crystal  system  theory  remark  E_upright/heaped − E_flat [eV]
Mg_4/WC(0001)-W (clean surface, W-terminated)  no chemical reaction with the support  r2SCAN+rVV10  this method missed its lab check  1.15
Zn_5 on F-terminated TiN(111), F filling every site of the next N layer  no chemical reaction with the support  GGA-PBEsol  the same calculation in r2SCAN+rVV10 missed its lab check; a larger cell may hold a lower, longer shape; an idealized termination  -0.62
a 6-atom Re cluster on bare TiC(100)  unreacted with the surface  GGA-PBEsol  the same calculation in r2SCAN+rVV10 missed its lab check  1.49
a 5-atom Pd cluster on Si(111), with one CH3 on each top Si atom  unreacted with the surface  r2SCAN+rVV10  this method missed its lab check; an atom lies within the surface; may include a change of the surface itself; the lowest form lies wholly beneath the top layer; the two forms lie at unlike depths, so it's no preference of shape; rests on an intact structure that is metastable against reacting with the surface; the flat form isn't level  6.50